Calculated properties

W2MoSi (P4_2/mmc, #131), on the lattice of V2MoSi
functional: BEEF-vdW
average DOS within approximately ±0.2 eV of the Fermi level: 0.409 states/eV per atom

Pt2Se2ClF3 (P1, #1)
functional: DFT (LDA)
volume: 16.4 Å^3/atom

HfTi2N2 (Immm, #71), at 7.5 GPa
functional: DFT (r2SCAN)
lowest q = 0 optical phonon frequency ν_opt (minus sign if imaginary): 158.0 1/cm

LuZrN2 (R-3m)
functional: DFT (PBEsol)
elastic constant C13: 127.3 GPa
elastic constant C33: 427.2 GPa
elastic constant C44: 182.9 GPa
Drude plasma energy ħω_p averaged over directions: 6.456 eV
basal-plane Drude plasma energy ħω_p: 6.468 eV
intraband plasma frequency ωp (E ∥ c): 6.431 eV